compound; system; functional; remark; max. PE over trajectory frames (perfect lattice taken as zero) [eV]
silicon(IV) oxide; O recoil, α-quartz structure, bonded to 2 Si, 180-atom cell at 0 K, kicked along [-0.37 -0.63 1 -0.83], 23° from pointing at a bonded neighbour, on a line that passes 0.6 Å from the Si atom 1.5 Å ahead, one trajectory after a recoil of 35.7 eV; HSE06 on r2SCAN geometries; not checked against measurements; 26.37